Calculated properties

compound & space group & theory & isotropic aggregate V_S [km/s] & θ_D^el [K] \\
\hline
SrMnPdAs2 & I-4m2 & r2SCAN & 2.015 & 244.6 \\